Task: estimate the HSE06 hybrid DFT result for BiPaO4 (P4/nmm).
Answer: calculated band gap 3.32 eV